Simulation summary

Crystal  Space group  Method  Result
MgTi4Mn2  I4/mmm  r2SCAN meta-GGA  density 4.50 g/cm³; energy above competing phases 73 meV/atom; cohesive energy 3.84 eV/atom; states at Fermi level 0.75 per eV per atom
ZnHfRuO₆  No. 150  r2SCAN meta-GGA  density 7.18 g/cm³; energy above competing phases 116 meV/atom; cohesive energy 5.40 eV/atom; states at Fermi level 0.31 per eV per atom
YCu₃CrTc₃O₁₂  No. 148  r2SCAN+U+rVV10  density 6.57 g/cm³
Ti₄Ta₇Mn  No. 123  r2SCAN meta-GGA  density 11.96 g/cm³; energy above competing phases 44 meV/atom; cohesive energy 6.45 eV/atom; states at Fermi level 1.23 per eV per atom